First-principles data

amorphous HfO2 with 6.7 OH/nm², reaction O-H* + Hf(MeCp)2Me(OMe) → O-Hf(MeCp)2(OMe)* + CH4 (Hf(MeCp)2Me(OMe) = methoxo(methyl)bis(methylcyclopentadienyl)hafnium) at a full inhibitor layer of ethanol (bound by EtOH + OH* → C2H5O* + H2O; 5.9 per nm²), cell footprint 1.19 nm², gas pressure set to 10 Pa / transition-state theory on HSE06-D3(BJ)//r²SCAN+rVV10 (remark: not checked against measurements; a higher saddle may lie on the way; a surface atom is drawn up, over an unknown barrier; an unconfirmed saddle; one patch of a glass that a learned potential made; with estimated vibrations) / decadic logarithm of the rate coefficient in s⁻¹ for reaction out of the adsorbed state at 250 °C -23.1